DFT results

At the CHGNet 0.3.0 (machine-learned potential) level, a (10-10) slab of NiAs-type NiTe (13.8 Å film) shows a γ_surf of 0.32 J m-2.

At the r2SCAN+rVV10 level, the (10-10) surface of NbSiC2 (P63mc) (13.8 Å film) (remark: doubtful: it includes the strain energy of another functional's geometry) shows a γ_surf of 1.64 J m-2.

At the PET-MAD-S 1.6 (machine-learned potential) level, a (100) slab of Pb3S2Se (C2/m) (12.9 Å film) shows a γ_surf of 0.30 J m-2.

According to EAM (force field), a (11-20) slab of L11 NiCu (7.4 Å film) has a γ_surf of 1.86 J m-2.

According to r2SCAN meta-GGA, a (010) slab of GeSc2SeTe3 (Imm2) (5.8 Å film) has a γ_surf of 0.23 J m-2.

According to DFT (PBEsol), a (11-20) slab of CuPt-ordered Ga2AsSb (4.2 Å film) has a γ_surf of 0.48 J m-2.

According to DFT (PBE), a (001) slab of SrLaI4 (C2/c) (9.3 Å film) has a γ_surf of 0.28 J m-2.

At the DFT-LDA level, a (110) slab of rocksalt ScP (5.6 Å film) (remark: doubtful: it includes the strain energy of another functional's geometry) shows a γ_surf of 1.96 J m-2.

According to RPBE, a (110) slab of L10 PdNi (9.4 Å film) has a γ_surf of 1.47 J m-2.

According to r2SCAN meta-GGA, a (100) slab of CoPdGe2 (Pmn21) (5.1 Å film) (remark: doubtful: it includes the strain energy of another functional's geometry) has a γ_surf of 1.47 J m-2.

At the r2SCAN meta-GGA level, the (010) surface of SiGe2N4 (P21/m) (6.0 Å film) shows a γ_surf of 2.40 J m-2.

At the MACE-MPA-0 (machine-learned potential) level, the (110) surface of Ti2RuAl (P4/mmm) (4.4 Å film) shows a γ_surf of 1.74 J m-2.

According to r2SCAN meta-GGA, a (010) slab of MnP-type PtSi (5.4 Å film) (remark: doubtful: it includes the strain energy of another functional's geometry) has a γ_surf of 1.58 J m-2.

According to DFT (PBEsol), a (100) slab of In3PAs2 (Imm2) (4.3 Å film) has a γ_surf of 0.49 J m-2.

According to MACE-MPA-0 (machine-learned potential), a (010) slab of Ag2CuSn (Pm) (20.6 Å film) has a γ_surf of 0.61 J m-2.

At the DFT (PBEsol) level, a (100) slab of In4AlSb5 (Imm2) (6.9 Å film) shows a γ_surf of 0.50 J m-2.

According to LAK, a (110) slab of CaC2-I (I4/mmm) (16.2 Å film) (remark: doubtful: it includes the strain energy of another functional's geometry) has a γ_surf of 0.47 J m-2.

According to MACE-MPA-0 (machine-learned potential), a (0001) slab of Ta2WCo9 (R-3m) (6.1 Å film) has a γ_surf of 2.59 J m-2.

According to DFT (PBEsol), the (100) surface of Pt2Si (I4/mmm) (9.8 Å film) has a γ_surf of 1.83 J m-2.

According to DFT (PBEsol), the (10-10) surface of AlCu (R-3m) (4.8 Å film) has a γ_surf of 1.21 J m-2.

According to r2SCAN+D3(BJ)-ATM, a (001) slab of MnP-type PdGe (9.3 Å film) has a γ_surf of 1.55 J m-2.

At the DFT-LDA level, a (10-10) slab of Nb2GaC (P63/mmc) (8.0 Å film) shows a γ_surf of 3.14 J m-2.

At the PET-OMat-S (machine-learned potential) level, the (110) surface of In4AlN5 (C2/m) (9.1 Å film) shows a γ_surf of 1.49 J m-2.

According to DFT (PBE), a (010) slab of BiSeI (Pnma) (6.3 Å film) has a γ_surf of 0.29 J m-2.